Computed values

| crystal | system | theory | remark | result |
|---|---|---|---|---|
| clean AlN (112̄0) | reaction Zn (adatom) + Al (top layer) → Zn (top layer) + Al (adatom) (an adatom's exchange into the top layer), lateral cell area of 1.07 nm² | transition-state theory on ωB97M-V//r²SCAN+rVV10 | not checked against measurements | decadic logarithm of the kinetic constant for passing over the barrier, k in s⁻¹, at 1100 °C 2.3; decadic logarithm of the kinetic constant for passing over the barrier, k in s⁻¹, at 1350 °C 3.9; decadic logarithm of the kinetic constant for passing over the barrier, k in s⁻¹, at 1600 °C 5.1 |
| H-terminated Si(100)-(2×1) with one H per dimer atom | reaction Si-H* + HfCl4 → Si-Cl* + HfHCl3 (ligand's swap with surface hydrogen), lateral cell area of 1.18 nm² | transition-state theory on rev-vdW-DF2//r²SCAN+rVV10 | not checked against measurements; the products lie above the transition state | log10[k(300 °C)/s⁻¹], starting from the adsorbed state 2.5; log10[k(400 °C)/s⁻¹], starting from the adsorbed state 4.0 |
| otherwise H-terminated 4H-SiC(0001̄) | reaction SiH2Cl* + H* → SiH2* + HCl(g) (elimination from an adsorbed fragment; the group's Cl leaves with the other site's H, and its Si atom bonds to that site) at two neighbouring top atoms (C-SiH2Cl and C-H), lateral cell size 0.98 nm² | transition-state theory on r²SCAN+rVV10 | not checked against measurements | barrier-crossing rate constant at 1100 °C expressed as log10(k/s⁻¹) 2.7; barrier-crossing rate constant at 1350 °C expressed as log10(k/s⁻¹) 4.3; barrier-crossing rate constant at 1600 °C expressed as log10(k/s⁻¹) 5.5 |
| otherwise H-covered Si(110) | reaction SiH2Cl2(g) → SiHCl2* + H* (dissociative adsorption; SiHCl2 goes to the Ge atom and H to the Si atom) at two bonded surface atoms (bare Si and bare Ge), 1.25 nm² cell | transition-state theory on rev-vdW-DF2//r²SCAN+rVV10 | r2SCAN+rVV10 missed its lab check on barriers | log10[k(800 °C)/s⁻¹], starting from the adsorbed state 9.6; log10[k(1000 °C)/s⁻¹], starting from the adsorbed state 9.9 |
| hydroxyl-covered α-Al₂O₃(0001) surface bearing 15.3 bridging OH groups nm⁻² | reaction O-H* + O-AlEt2* → (O)2AlEt* + C2H6 (later ligand exchange; following O-H* + AlEt3 → O-AlEt2* + C2H6; the grafted Al is bonded to one O and one OH of the surface), lateral cell area of 1.37 nm² | transition-state theory on rev-vdW-DF2//r²SCAN+rVV10 | r2SCAN+rVV10 missed its lab check on barriers | decadic logarithm of the kinetic constant for passing over the barrier, k in s⁻¹, at 100 °C 5.2; decadic logarithm of the kinetic constant for passing over the barrier, k in s⁻¹, at 200 °C 6.9; decadic logarithm of the kinetic constant for passing over the barrier, k in s⁻¹, at 300 °C 8.0; decadic logarithm of the kinetic constant for passing over the barrier, k in s⁻¹, at 400 °C 8.8 |
| Ir(111) with 5.9 Cl per nm² on its terrace | etch step *IrCl3 + *Cl → IrCl4(g) (the Ir is an adatom, and takes Cl from the terrace), 1.02 nm² cell | transition-state theory on RPBE//r²SCAN+rVV10 | not checked against measurements; the products lie above the transition state | decimal logarithm of the rate constant for surmounting the barrier (s⁻¹) at T = 25 °C 2.6; decimal logarithm of the rate constant for surmounting the barrier (s⁻¹) at T = 250 °C 6.9; decimal logarithm of the rate constant for surmounting the barrier (s⁻¹) at T = 600 °C 9.2 |
| otherwise H-covered Ge(001)-2×1 | reaction SiH2Cl* → SiH* + HCl(g) (elimination from an adsorbed fragment; the group's Cl leaves with one of its own H atoms) at the two atoms of one dimer (Ge-SiH2Cl and Ge-H), 2.56 nm² cell | transition-state theory on ωB97M-V//r²SCAN+rVV10 with a CCSD(T) cluster correction | not checked against measurements | log10 of the rate coefficient in s⁻¹ for crossing the barrier from the path's starting point at 300 °C -13.8; log10 of the rate coefficient in s⁻¹ for crossing the barrier from the path's starting point at 400 °C -9.7; log10 of the rate coefficient in s⁻¹ for crossing the barrier from the path's starting point at 500 °C -6.7 |
| bare α-quartz SiO2(0001), closed by siloxane bridges | etch step (*O)4Si + HF(g) + HF(g) → (*O)3SiF + *OH + HF(g) (HF breaking the Si-O back bond, with a second HF as the proton's relay), 1.44 nm² slab model | transition-state theory on HSE06-D3(BJ)//r²SCAN+rVV10 | r2SCAN+rVV10 missed its lab check on barriers; a higher saddle may lie on the way; a lower path may exist | log base 10 of the per-second reaction rate constant of the adsorbed species at 25 °C -41.8; log base 10 of the per-second reaction rate constant of the adsorbed species at 250 °C -19.5; log base 10 of the per-second reaction rate constant of the adsorbed species at 600 °C -7.7 |
| amorphous Si₃N₄ surface bearing 4.3 fluorine atoms and 4.3 NH groups per square nanometer | etch step (*N)SiF3 + HF(g) + HF(g) → *NH + HF(g) + SiF4(g) (HF breaking the last Si-N back bond, with a second HF as the proton's relay; once the site has reacted with 2 HF), initial coordination shell of the reacting Si: 3 F at 1.57, 1.57 and 1.58 Å plus 1 N at 1.68 Å, scissile bond 1.68 Å, supercell area 1.16 nm² | transition-state theory on rev-vdW-DF2//r²SCAN+rVV10 | r2SCAN+rVV10 missed its lab check on barriers; a higher saddle may lie on the way; a lower adsorbed state, with the proton already passed, may exist; its edge-sharing tetrahedra may be unusually reactive; one patch of a glass that a learned potential made; one site of one small amorphous model; the reference surface relaxed to a lower form; the surface is metastable, as it has a lower form | log base 10 of the per-second reaction rate constant of the adsorbed species at 25 °C -4.3; log base 10 of the per-second reaction rate constant of the adsorbed species at 250 °C 2.2; log base 10 of the per-second reaction rate constant of the adsorbed species at 600 °C 5.6 |
| clean AlN (112̄0) | reaction In (adatom) + Al (top layer) → In (top layer) + Al (adatom) (an adatom's exchange into the top layer), lateral cell area of 1.07 nm² | transition-state theory on RPBE//r²SCAN+rVV10 | not checked against measurements | common logarithm of the rate constant in s⁻¹ for going from an intermediate over the barrier at 1100 °C 1.1; common logarithm of the rate constant in s⁻¹ for going from an intermediate over the barrier at 1350 °C 3.0; common logarithm of the rate constant in s⁻¹ for going from an intermediate over the barrier at 1600 °C 4.3 |
| otherwise clean Si₀.₇₅Ge₀.₂₅(001)-(2×1) coherently strained to Si (−1.0% strain) | reaction H* + H* → H2(g) (recombinative desorption) at the two atoms of one dimer (Si-H and Si-H), lateral cell area of 2.36 nm² | transition-state theory on rev-vdW-DF2//r²SCAN+rVV10 | r2SCAN+rVV10 missed its lab check on barriers; one random arrangement of the alloy | decadic logarithm of the kinetic constant for passing over the barrier, k in s⁻¹, at 400 °C -3.2; decadic logarithm of the kinetic constant for passing over the barrier, k in s⁻¹, at 600 °C 0.7; decadic logarithm of the kinetic constant for passing over the barrier, k in s⁻¹, at 800 °C 3.1; decadic logarithm of the kinetic constant for passing over the barrier, k in s⁻¹, at 1000 °C 4.7 |
| clean Si(001)-2×1 whose outermost atomic layer is As | reaction N (adatom) + As (top layer) → N (top layer) + As (adatom) (an adatom's exchange into the top layer), lateral cell area of 2.36 nm² | transition-state theory on rev-vdW-DF2//r²SCAN+rVV10 | not checked against measurements | common logarithm of the rate constant in s⁻¹ for going from an intermediate over the barrier at 400 °C 8.5; common logarithm of the rate constant in s⁻¹ for going from an intermediate over the barrier at 600 °C 9.4; common logarithm of the rate constant in s⁻¹ for going from an intermediate over the barrier at 800 °C 10.1; common logarithm of the rate constant in s⁻¹ for going from an intermediate over the barrier at 1000 °C 10.5 |
| fluorinated wurtzite ZnO(101̄0) with 11.9 F/nm² | ligand transfer F* + AlCl(CH3)2 → Cl* + AlF(CH3)2, which hands Cl to a top Zn atom (originally bonded to 4 F and 1 O), A = 1.34 nm² per surface cell | transition-state theory on HSE06-D3(BJ)//r²SCAN+rVV10 | r2SCAN+rVV10 missed its lab check on barriers; a higher saddle may lie on the way; a lower path may exist; the products lie above the transition state; the surface is metastable, as it has a lower form | log10 of the kinetic constant in s⁻¹ for the adsorbed molecule passing over the barrier at 150 °C 8.5; log10 of the kinetic constant in s⁻¹ for the adsorbed molecule passing over the barrier at 250 °C 9.3; log10 of the kinetic constant in s⁻¹ for the adsorbed molecule passing over the barrier at 350 °C 9.8 |
| bare Si(001)-(2×1) surface, biaxial strain −3.0% | reaction Ga (adatom) + Si (top layer) → Ga (top layer) + Si (adatom) (an adatom's exchange into the top layer), lateral cell area of 2.22 nm² | transition-state theory on r²SCAN+rVV10 | not checked against measurements; a bare dimer is flat rather than buckled in some state; a structure isn't fully relaxed | decadic logarithm of the kinetic constant for passing over the barrier, k in s⁻¹, at 400 °C 3.2; decadic logarithm of the kinetic constant for passing over the barrier, k in s⁻¹, at 600 °C 5.4; decadic logarithm of the kinetic constant for passing over the barrier, k in s⁻¹, at 800 °C 6.8; decadic logarithm of the kinetic constant for passing over the barrier, k in s⁻¹, at 1000 °C 7.8 |
| α-AlF3(01-12) with one added AlF3 unit | ligand transfer F* + AlCl2(CH3) → Cl* + AlFCl(CH3), which hands Cl to the added Al atom (originally bonded to 5 F), 1.92 nm² cell | transition-state theory on r²SCAN+rVV10 | this method missed its lab check on barriers; a higher saddle may lie on the way; a lower path may exist; the barrier may be largely the molecule's release from another site | log10 of the kinetic constant in s⁻¹ for the adsorbed molecule passing over the barrier at 150 °C -22.2; log10 of the kinetic constant in s⁻¹ for the adsorbed molecule passing over the barrier at 250 °C -15.3; log10 of the kinetic constant in s⁻¹ for the adsorbed molecule passing over the barrier at 350 °C -10.7 |
| bare (101) face of anatase-phase TiO₂ | reaction Hf(NMe2)3* → Hf(NMe2)2* + NMe2* (further dissociation; following Hf(NMe2)4 → Hf(NMe2)3* + NMe2*; the grafted Hf is bonded to three O of the surface), lateral cell area of 1.16 nm² | transition-state theory on r²SCAN+rVV10 | not checked against measurements | decadic logarithm of the kinetic constant for passing over the barrier, k in s⁻¹, at 100 °C -21.2; decadic logarithm of the kinetic constant for passing over the barrier, k in s⁻¹, at 200 °C -14.0; decadic logarithm of the kinetic constant for passing over the barrier, k in s⁻¹, at 300 °C -9.3; decadic logarithm of the kinetic constant for passing over the barrier, k in s⁻¹, at 400 °C -6.0 |